According to HSE06, F on O's site next to Y on Zr's site in monoclinic ZrO2 in P21/c (charge -1, spin 1/2, on the O site with 3 Zr at a mean 2.09 Å, about C1 symmetry, nucleus: Zr with 7 O at 2.05 to 2.30 Å, 3.31 Å from the atom with the most spin) (remark: not checked against measurements) has a quadrupole coupling eQVzz/h of ⁹¹Zr of -21.6 MHz and a field-gradient asymmetry η of 0.34.
According to PBEsol on HSE06 geometries, the F–N complex (F_{O}–N_{O}) in zircon (ZrSiO4) (charge -1, spin 1/2, about Cs symmetry, nucleus: Zr with 7 O at 2.15 to 2.32 Å and 1 F at 2.26 Å, with the most spin) (remark: not checked against measurements; this charge is never the stable one) has a quadrupole coupling eQVzz/h of ⁹¹Zr of -33.2 MHz.
According to PBEsol on HSE06 geometries, the Zr–Cu complex (Zr_{Hf}–Cu_{i}) in monoclinic HfO2 in P21/c (charge +2, spin 1/2, about C1 symmetry, nucleus: Zr with 7 O at 2.04 to 2.26 Å, part of the defect, 3.8 Å from the atom with the most spin) (remark: not checked against measurements) has a quadrupole coupling eQVzz/h of ⁹¹Zr of -24.0 MHz.
According to r²SCAN on HSE06 geometries, Sc on Hf's site next to a vacancy of O in HfZrO4 in Pc (polar orthorhombic phase, Hf and Zr in alternate (001) planes, charge 0, spin 1/2, on the O site with 2 Hf and 1 Zr at a mean 2.11 Å, about C1 symmetry, nucleus: Zr with 7 O at 2.04 to 2.28 Å, 3.54 Å from the atom with the most spin) has a quadrupole coupling eQVzz/h of ⁹¹Zr of 22.8 MHz and a net spin on the atom (in its Voronoi cell) of 0.007 electrons.
At the r²SCAN on HSE06 geometries level, Sc on Al's site next to Zr on Al's site in wurtzite AlN in P63mc (charge 0, spin 1/2, about C1 symmetry, nucleus: Zr with 4 N at 2.04 to 2.12 Å, part of the defect and with the most spin) (remark: not checked against measurements) shows a quadrupole coupling eQVzz/h of ⁹¹Zr of 32.8 MHz.